DFT results

- montroydite (HgO) (Pnma), +0.75% uniaxial strain along [100]: r2SCAN+rVV10 calculated minimum direct energy gap 1.713 eV
- orthorhombic Cd2SiO4 (No. 55): HSE06 calculated minimum direct energy gap 2.623 eV
- RbAuSe (Cmcm), -1% biaxial strain in the (001) plane: HSE06 calculated minimum direct energy gap 3.001 eV
- triclinic C16H8F4I2N2O2 (No. 2): rVV10 calculated minimum direct energy gap 1.709 eV